First-principles data

## intermetallic Mg3In4Ga (I4/mmm, No. 139)
r2SCAN meta-GGA results
Im ε_inter at ħω = 0.5 eV: 165
Im ε_inter at ħω = 0.75 eV: 96
Im ε_inter at ħω = 1 eV: 79
Im ε_inter at ħω = 1.25 eV: 52
Im ε_inter at ħω = 1.5 eV: 37
Im ε_inter at ħω = 2 eV: 18